First-principles data

According to scalar-relativistic r2SCAN, the Y–Y pair (neutral atoms, isolated) (lowest electronic state identified) has an E(HOMO) at a distance of 0.7 Å of -4.36 eV, an E(HOMO) at a distance of 0.8 Å of -3.89 eV, an E(HOMO) at a distance of 0.9 Å of -4.16 eV, an E(HOMO) at a distance of 1 Å of -4.62 eV, an E(HOMO) at a distance of 1.1 Å of -4.40 eV and an E(HOMO) at a distance of 1.2 Å of -4.28 eV.
According to DD-PBE0 on HSE06 geometries, the (Vac_{Ga}–H_{i}) defect complex in indium gallium zinc oxide (InGaZnO4) (P2/m, No. 10) (Ga and Zn ordered in rows, charge -1, spin 1/2, about C1 symmetry, nucleus: H with 1 O at 0.98 Å, part of the defect, 2.71 Å from the atom with the most spin) (remark: this charge is never the stable one) has a ¹H Fermi contact coupling of 0.12 MHz, an electron–nuclear dipolar coupling A_dip of ¹H (A∥ = A_iso + 2A_dip) of 2.98 MHz and an atomic spin population (Voronoi partitioning) of -0.001 electrons.
At the r2SCAN level, the 84 O atoms in In-Zn-O in the amorphous phase (In:Zn at. ratio 1:2) (pristine, quenched model 2) (remark: not checked against measurements; a learned potential made the glass) shows a site-averaged O 1s binding energy shift ΔEB without final-state effects for the 4 atoms with a first coordination shell of 2 In and 1 Zn, relative to the overall O average of -0.52 eV, a site-averaged O 1s binding energy shift ΔEB without final-state effects for the 25 atoms with a first coordination shell of 2 In and 2 Zn, relative to the overall O average of 0.07 eV, a site-averaged O 1s binding energy shift ΔEB without final-state effects for the 8 atoms with a first coordination shell of 3 In and 1 Zn, relative to the overall O average of 0.06 eV, a site-averaged O 1s binding energy shift ΔEB without final-state effects for the 5 atoms with a first coordination shell of 1 In and 2 Zn, relative to the overall O average of -0.24 eV, a site-averaged O 1s binding energy shift ΔEB without final-state effects for the 26 atoms with a first coordination shell of 1 In and 3 Zn, relative to the overall O average of 0.07 eV and an average initial-state O 1s binding energy shift of the 8 atoms coordinated by 4 Zn, relative to the average over all O atoms of 0.08 eV.
According to r2SCAN+rVV10, the etch step (*Ge)2(*GeBr)GeBr + Br2(g) → (*Ge)2GeBr2 + *GeBr2 (Br2 breaking the Ge-Ge dimer bond) on Ge(100)(2×1) with two Br atoms per dimer (one on each Ge) (1.28 nm² surface cell) (remark: this method missed its lab check on barriers; a lower path may exist) has a barrier height ΔE‡ above the adsorbed pre-reaction complex of 0.61 eV, a saddle-point energy relative to the separated-reactant asymptote of 0.35 eV, a ΔE‡_rev of 0.85 eV and a ΔE‡_overall (maximum of Ej − Ei with state j after state i) of 0.61 eV.